transition-state theory on optB88-vdW//r2SCAN+rVV10 predicts that the reaction [C6H5O3P]H* + HfCl4 → [C6H5O3P]HfCl3* + HCl at a full inhibitor layer of phenylphosphonic acid (bound by PhPO3H2 + OH* → PC6H6O3* + H2O; 3.4 per nm²), less one molecule per cell, on a-SiO2 (4.1 OH/nm²) (1.45 nm² cell, gas at 10 Pa) (remark: not checked against measurements; from a constrained structure, not a true saddle; one patch of a glass that a learned potential made; the constraint may raise the top; the products lie above the transition state; the slab has a lower form; with estimated vibrations) has an Arrhenius activation energy Ea with the adsorbed state as initial state, T = 250 °C of 0.38 eV, a log k (base 10, k in s⁻¹) for the surface reaction from the adsorbed state at 250 °C of 9.5 and a lg of the reactive collision probability at the surface at 250 °C of 0.0.